DFT results

formula  space group  system  theory  result
Sc₅CCl₈  C2/m  (100) slab  r2SCAN meta-GGA  E_surf 0.13 J/m²
Ga₁₀CdO₁₆  R3m  -  r2SCAN meta-GGA  mean atomic volume 10.7 A^3/atom
TbNaO₂  I4₁/amd  temperature: 300  HSE06 hybrid DFT  lattice thermal conductivity along the most conductive direction at room temperature from the Boltzmann transport equation with HSE06 6.81 W m⁻¹ K⁻¹; mean phonon thermal conductivity κph at room temperature for isotopically pure material (Boltzmann transport, HSE06) 6.58 W m⁻¹ K⁻¹; 4ph share of the total scattering rate of heat-carrying phonons at room temperature (HSE06 phonon BTE) 21.4 %; cutoff MFP giving half of the total lattice thermal conductivity at room temperature by the BTE with the HSE06 hybrid functional 101.7 nm; lattice thermal conductivity κa at room temperature (Boltzmann transport, HSE06 hybrid functional) 6.81 W m⁻¹ K⁻¹; lattice contribution to the thermal conductivity along b at room temperature (Boltzmann transport, HSE06 hybrid functional) 6.81 W m⁻¹ K⁻¹
anorthite (CaAl2Si2O8)  P-1  -  r²SCAN+rVV10  maximum acousto-optic figure of merit M2 for longitudinal waves 0.62 10⁻¹⁵ s³/kg; largest Brillouin scattering figure of merit n⁷p²/ρv 41.2 10⁻⁹ m² s/kg; mean refractive index change per unit pressure 2.75 10⁻³ per GPa; largest stress-optical coefficient 3.24 per TPa